Ru(acac)2(CO)2 adsorbed on Ru(0001) precovered with 15.7 Zn per nm², 1.59 nm² cell, acac: acetylacetonate by optB88-vdW//rev-vdW-DF2 (remark: the same calculation in rev-vdW-DF2 missed its lab check on clean surfaces; it binds differently on the clean surface) → change in adsorption energy relative to the clean surface (positive = weaker binding) 2.08 eV
CH3* on Rh(111) with C5H5 preadsorbed at 1.9 nm⁻², 1.57 nm² of surface per periodic cell by RPBE//rev-vdW-DF2 (remark: the same calculation in rev-vdW-DF2 missed its lab check on clean surfaces; the clean surface's cell may differ in width) → change in adsorption energy relative to the clean surface (positive = weaker binding) -0.01 eV
AlCl3 on θ-CuAl2(001), Al-terminated, precovered with acac at 2.2 nm⁻², 1.83 nm² cell, acac: acetylacetonate by optB88-vdW//rev-vdW-DF2 (remark: the same calculation in rev-vdW-DF2 missed its lab check on clean surfaces; the surface itself rearranges; the layer rearranges into a lower form than its reference; the clean surface's cell may differ in width) → change in adsorption energy relative to the clean surface (positive = weaker binding) -0.06 eV
adsorbed TaI5 on the aluminum-terminated (110) surface of Al3Ta already bearing 5.0 C2H5 per square nanometer, 1.4 nm² of surface per periodic cell by optB88-vdW//rev-vdW-DF2 (remark: the same calculation in rev-vdW-DF2 missed its lab check on clean surfaces; an adsorbed state may be short-lived; it binds differently on the clean surface) → change in adsorption energy relative to the clean surface (positive = weaker binding) 1.77 eV